DFT results

strontium magnesium antimonide (SrMg2Sb2) (P-3m1, #164) | DFT (r2SCAN) | ρ 4.15 g/cm³ | formation energy with respect to competing phases -119 meV/atom | E_coh per atom 3.00 eV/atom [experimental value: density = 4.2 g/cm³ (Al2CaSi2 type, X-ray density)]
copper mercury gallium selenide (CuHg2GaSe4) (I-4, #82) | hybrid DFT (HSE06) | computed band gap Eg 0.4 eV
cesium nickel arsenide (Cs2NiAs2) (Cmcm, #63) | hybrid DFT (HSE06) | computed minimum direct band gap 1.83 eV | computed E_gap with SO coupling 1.57 eV
Cu3AsSeS3 (Cm, #8) | hybrid DFT (HSE06) | computed band gap Eg 0.4 eV
Sc3SbTe2 (Immm, #71) | DFT (r2SCAN) | bulk elastic modulus 67 GPa
scandium nickel germanide (Sc5Ni4Ge6) (Immm, #71), (011) facet | DFT (r2SCAN) (remark: on the ScGe side of (011), C next to Sc, H to Ge and Sc) | ΔE‡_diss(CH4*, r²SCAN) 1.15 eV | r2SCAN CH4(g) dissociative chemisorption barrier 0.959 eV | r2SCAN dissociative adsorption energy of CH4 (adjacent fragments) 0.30 eV | DFT-r2SCAN transition-state energy for bond cleavage in CH4 0.96 eV
titanium cadmium oxide (Ti3Cd3O) (Fd-3m, #227) | DFT (r2SCAN) | enthalpy of formation -0.7 eV/atom
Mg2Ge3O8 (C2/m, #12) | DFT (r2SCAN) | computed band gap Eg 4.2 eV
ordered Nb2In0.5Al0.5C (P-6m2, #187) | DFT (r2SCAN) | volume per atom 15 Å³/atom
lanthanum nickel silicide (LaNi2Si) (R-3m, #166) | DFT (r2SCAN) | intrinsic resistivity at 300 K 16 μΩ·cm
AgCd2AlS4 (I-42m) | hybrid DFT (HSE06) | computed minimum direct band gap 2.50 eV | computed E_gap with SO coupling 2.46 eV
ZrTi5N4 (C2/m) | DFT (r2SCAN) | ρ 5.39 g/cm³ | formation energy with respect to competing phases 85 meV/atom | E_coh per atom 6.41 eV/atom | total density of states (TDOS) at EF 0.50 per eV per atom